DFT results

* Zr$_4$GaPN$_2$ (P-6m2, No. 187), point defect $\mathrm{V_{P}}^{×}$, cell size N$_{atoms}$ = 32: r²SCAN-L average DOS within approximately ±0.4 eV of the Fermi level 0.367 states/eV per atom
* LaMo2Si2C (P4/mmm): r²SCAN+SOC formation energy per atom -0.53 eV atom⁻¹
* ordered LaSe$_{0.8}$S$_{0.2}$ (I4/mmm, No. 139), (100) surface plane, 4.2 Å thick layer: HSE06 hybrid DFT calculated band gap 0.00 eV
* SrScSb (I4/mmm, No. 139), point defect $\mathrm{Zr_{Sc}}$, substituted fraction x = 1/10: HSE06 hybrid DFT (remark: doubtful: it includes the strain energy of another functional's geometry) substitutional energy 0.31 eV
* ZrPtSi (P6$_3$mc, No. 186), point defect $\mathrm{Fe_{Pt}}$, substituted fraction x = 1/12: DFT (PBEsol) average DOS within approximately ±0.4 eV of the Fermi level 0.329 states/eV per atom
* benitoite-type BaSi$_4$O$_9$, point defect $\mathrm{Mn_{Si}}$ (6-fold site), substituted fraction x = 1/8: DFT (PBEsol) M$_{tot}$ per cell 3 Bohr magnetons, largest atomic spin magnetic moment 2.505 Bohr magnetons
* Ti$_3$WRu$_2$ (P4/mmm, No. 123), (110) surface plane, 8.7 Å thick layer: LDA (VWN) calculated band gap 0.00 eV
* ScIn4AlN6 (P3m1), Sn substituting for In (site 3 of 4), 1 in 16: r2SCAN meta-GGA unit-cell edge length a 3.466 Å, cell parameter along the c axis 16.80 Å, average distance from the dopant site to its 4 nearest neighbors 2.085 Å, atomic volume change ΔΩ/Ω$_0$ 0.287 %
* VCr$_2$Pt$_8$ (Immm, No. 71), (001) surface plane, 11.5 Å thick layer: HSE06 hybrid DFT magnetization M 0.74 μ_B/atom
* Nb3Rh (Pm-3n): HSEsol average DOS within approximately ±0.4 eV of the Fermi level 0.556 states/eV per atom
* Hf$_2$NbGa (P4/mmm, No. 123): r2SCAN meta-GGA formation energy per atom -0.27 eV atom⁻¹
* CuInS2 (R3m), N substituting for S (next to 1 Cu and 3 In), 1 in 14: DFT (PBEsol) substitutional energy 1.19 eV
* Sc2Zn3Si (Fmmm): PET-MAD-S 1.6 (machine-learned potential) V/N 16.8 Å^3/atom
* Rb2LiVS4 (Fddd), Sn substituting for V, 1 in 4: r2SCAN meta-GGA (remark: doubtful) M$_{tot}$ per cell 0.344 Bohr magnetons, largest atomic spin magnetic moment 0.149 Bohr magnetons
* ZrIr$_3$B$_4$ (P6$_3$/m, No. 176), point defect $\mathrm{Hf_{Zr}}$, doped with 16.7% hafnium: BEEF-vdW average DOS within approximately ±0.4 eV of the Fermi level 0.277 states/eV per atom
* NaAgGaAlO4 (I-4): DFT (PBEsol) (remark: doubtful: the cell and its end members may not have kept one structure) mixing energy relative to Ag$_2$GaAlO$_4$ and Na$_2$GaAlO$_4$ in the I-4 structure 1.822 meV atom⁻¹
* Ru$_2$Rh$_2$Co$_3$ (R3m, No. 160): vdW-DF2 (remark: doubtful: it includes the strain energy of another functional's geometry) formation energy per atom 0.17 eV atom⁻¹
* Pb$_4$Sn$_2$S$_3$Se$_3$ (Cm, No. 8), point defect $\mathrm{Tl_{Pb}}$ (site 1 of 4), doped with 12.5% thallium: r2SCAN meta-GGA unit-cell edge length a 22.20 Å, b lattice parameter 4.261 Å, cell parameter along the c axis 7.448 Å, average distance from the dopant site to its 6 nearest neighbors 3.171 Å, atomic volume change ΔΩ/Ω$_0$ -0.497 %
* TaSiGe$_2$ (P-4m2, No. 115): vdW-DF V/N 25.4 Å^3/atom
* Sr$_2$CuGe$_2$O$_7$ (P-42$_1$m, No. 113), (100) surface plane, 4.1 Å thick layer: SOGGA largest atomic spin magnetic moment 0.524 Bohr magnetons
* HgZn$_3$S$_3$Se (R3m, No. 160): PET-MAD-S 1.6+D3(BJ) (machine-learned potential) elastic stiffness constant C$_{44}$ 22.47 GPa, Hill-averaged Poisson ratio 0.331, longitudinal wave velocity of the polycrystalline aggregate 4.310 km s⁻¹, polycrystalline shear wave velocity 2.165 km s⁻¹, θ$_D$^el 259.9 K
* RuCoGa$_2$ (Fm-3m, No. 225), (110) surface plane, 10.3 Å thick layer: r2SCAN meta-GGA avg. NN distance r$_{NN}$ 2.497 Å, film thickness (nucleus to nucleus) 8.479 Å, separation of the closest pair of atoms 2.444 Å
* PtNi$_3$Si$_4$ (P2$_1$/m, No. 11), (010) surface plane, 3.4 Å thick layer: DFT (PBEsol) surface energy per unit area 1.66 J m⁻²
* iron metagermanate clinopyroxene: r²SCAN-L average DOS within approximately ±0.4 eV of the Fermi level 0.195 states/eV per atom, spin polarisation near the Fermi level -96.82 %, largest atomic spin magnetic moment 3.617 Bohr magnetons